Compound; Symmetry; Case; Method; Remark; Result
Ta4AlC3 MAX phase; -; interstitial N atom (N_i); DFT (r2SCAN); -; "binding energy of one added N atom 1.89 eV; volume that one added N atom takes up 1.8 Å³; change of the cell's net moment with one N atom added 0.00 μB"
Fe7Ni5 intermetallic; Cmmm; interstitial N atom (N_i); DFT (r2SCAN); -; "binding energy of one added N atom -0.29 eV; volume that one added N atom takes up 5.7 Å³; change of the cell's net moment with one N atom added -1.1 μB"
DyPtBi intermetallic; F-43m; interstitial N atom (N_i); DFT (r2SCAN); 4f moments left out; "binding energy of one added N atom -1.89 eV; volume that one added N atom takes up 14.4 Å³; change of the cell's net moment with one N atom added 0.00 μB"
LaMg6Ga2 intermetallic; P4/mmm; interstitial N atom (N_i); DFT (r2SCAN); sensitive to the k-mesh; binding energy of one added N atom 1.46 eV
VTe4; P4/mcc; interstitial N; r²SCAN+rVV10; -; "binding energy of one added N atom -1.65 eV; volume that one added N atom takes up 1.9 Å³; change of the cell's net moment with one N atom added 1.06 μB"
Mg2Cd3In6 intermetallic; P-1; interstitial N atom (N_i); DFT (r2SCAN); -; "binding energy of one added N atom 0.13 eV; volume that one added N atom takes up 5.9 Å³; change of the cell's net moment with one N atom added 0.00 μB"
CuAg intermetallic; P4/nmm; interstitial N atom (N_i); DFT (r2SCAN); -; "binding energy of one added N atom -1.48 eV; volume that one added N atom takes up 11.2 Å³; change of the cell's net moment with one N atom added 0.00 μB"
anti-NiAs-type niobium nitride; -; interstitial N (N_i); DFT (r2SCAN); -; "binding energy of one added N atom -4.09 eV; volume that one added N atom takes up 10.1 Å³; change of the cell's net moment with one N atom added 0.00 μB"
V3B2; P4/mbm; interstitial N; DFT (LDA); -; "binding energy of one added N atom 1.09 eV; volume that one added N atom takes up 6.0 Å³; change of the cell's net moment with one N atom added 0.00 μB"
TaNb2B4; Immm; interstitial N; DFT (r2SCAN); -; "binding energy of one added N atom -1.53 eV; volume that one added N atom takes up 8.0 Å³; change of the cell's net moment with one N atom added 0.00 μB"
tricobalt tetrasulfide; Fd-3m; interstitial N atom (N_i); DFT (r2SCAN); -; "binding energy of one added N atom -2.43 eV; volume that one added N atom takes up 6.1 Å³; change of the cell's net moment with one N atom added 1 μB"
hafnium boride (Hf2B3); Cmcm; interstitial N atom (N_i); DFT (LDA); -; "binding energy of one added N atom 2.40 eV; volume that one added N atom takes up 6.7 Å³; change of the cell's net moment with one N atom added 0.00 μB"
Mn5GeSi2; Amm2; interstitial N atom (N_i); DFT (r2SCAN); -; "binding energy of one added N atom 0.55 eV; volume that one added N atom takes up -0.3 Å³; change of the cell's net moment with one N atom added -1.05 μB"
V4SiC2; Cmcm; interstitial N atom (N_i); DFT (r2SCAN); -; "binding energy of one added N atom -0.55 eV; volume that one added N atom takes up 7.7 Å³; change of the cell's net moment with one N atom added 0.00 μB"
niobium phosphide; I4_1md; interstitial N atom (N_i); DFT (r2SCAN); -; "binding energy of one added N atom -1.55 eV; volume that one added N atom takes up 9.5 Å³; change of the cell's net moment with one N atom added 0.00 μB"
NiCu3 intermetallic; Pm-3m; interstitial N atom (N_i); DFT (r2SCAN); -; "binding energy of one added N atom -0.82 eV; volume that one added N atom takes up 9.2 Å³; change of the cell's net moment with one N atom added 0.00 μB"
alpha-Sr2V2O7; P-1; interstitial N; DFT (r2SCAN); -; "binding energy of one added N atom -3.01 eV; volume that one added N atom takes up 9.6 Å³; change of the cell's net moment with one N atom added 1 μB"
Co9Si4B2; I-42m; interstitial N atom (N_i); DFT (r2SCAN); -; "binding energy of one added N atom -1.67 eV; volume that one added N atom takes up 8.8 Å³; change of the cell's net moment with one N atom added 1.3 μB"
dinickel boride; I4/mcm; interstitial N atom (N_i); DFT (r2SCAN); -; "binding energy of one added N atom -1.85 eV; volume that one added N atom takes up 10.3 Å³; change of the cell's net moment with one N atom added 0.00 μB"
platinum telluride (Pt2Te); P6_3/mmc; interstitial N atom (N_i); DFT (r2SCAN); sensitive to the k-mesh; binding energy of one added N atom -2.74 eV
Sc4SiS3; I4/mmm; interstitial N; DFT (r2SCAN); -; "binding energy of one added N atom 0.17 eV; volume that one added N atom takes up 9.7 Å³; change of the cell's net moment with one N atom added 0.00 μB"
hafnium titanium nitride (Hf2Ti3N4); P-3m1; interstitial N (N_i); revTPSS; -; "binding energy of one added N atom 2.95 eV; volume that one added N atom takes up 1.7 Å³; change of the cell's net moment with one N atom added 0.00 μB"
hafnium niobium carbide (HfNb2C2); Immm; interstitial N atom (N_i); DFT (r2SCAN); -; "binding energy of one added N atom 2.93 eV; volume that one added N atom takes up -1.8 Å³; change of the cell's net moment with one N atom added 0.00 μB"
rhodium sulfide (Rh17S15); Pm-3m; interstitial N atom (N_i); DFT (r2SCAN); -; "binding energy of one added N atom -2.48 eV; volume that one added N atom takes up 10.9 Å³; change of the cell's net moment with one N atom added 0.00 μB"